Computed values

CdZn4S2Se3 in Imm2, -3% (100) biaxial strain | DD-RSH-CAM | calculated bandgap energy: 2.99 eV
TiIr3Ga2 in P4/mmm, 5 GPa | r²SCAN+SOC | cell volume per atom: 13.9 Å3/atom
Co2ZnSn4 in R-3m | GGA-PBEsol | heat of formation: -0.11 eV/atom
U2Ir2In in P4/mbm | GGA-PBEsol | magnetization M: 0.18 μB per atom
Hf3PtSe8 in P-3m1 | M06-SX | calculated bandgap energy: 1.02 eV
Ta2NbMo3 in R-3m, on the lattice of Hf2NbMo3 | r2SCAN meta-GGA | density of electronic states g(E) within roughly 0.2 eV on either side of the Fermi level: 0.636 states/eV per atom | G_VRH: 64.16 GPa | aggregate Young's modulus Y (VRH): 172.2 GPa | C11: 277.8 GPa | C12: 148.4 GPa | C13: 127.4 GPa
W3Pb in Pm-3n, +1.5% (111) biaxial strain | DFT-LDA | density of electronic states g(E) within roughly 0.2 eV on either side of the Fermi level: 0.557 states/eV per atom | E_strained − E_unstrained: 6.707 meV atom⁻¹ | mean in-plane stress (negative in compression): 4.172 GPa
Cd6S2SeTe3 in Cm, -1% (001) biaxial strain | HSEsol | calculated smallest direct gap: 1.093 eV
NpCo2 in Fd-3m | DFT-LDA | heat of formation: -0.03 eV/atom
CoPtSi in P4/nmm | r2SCAN meta-GGA | heat of formation: -0.48 eV/atom
Ca3Ga2O6 in I4/mmm, ε_[100] = -1%, uniaxial | GW (G0W0@PBE) | calculated bandgap energy: 3.10 eV
Ca2GeS4 in P2_1/m, at the lattice parameters of Sr2GeS4 | HSE06 hybrid DFT | mean nearest-neighbour distance: 2.403 Å | average distance from the Ca site to its 6 nearest neighbors: 3.025 Å
Pb7S3SeTe3 in R3m, -3% (10-10) biaxial strain | r2SCAN meta-GGA | calculated smallest direct gap: 0.369 eV
Cs4Au2AsP in Amm2, ε_[100] = -2.4%, uniaxial | DFT-LDA (remark: doubtful) | electron effective mass: 0.41 m0
NaIn3As2S2 in P-4m2 | BEEF-vdW | calculated smallest direct gap: 0.205 eV
TiAg in P4/mmm | GGA-PBEsol | Debye characteristic temperature from elastic data: 298.4 K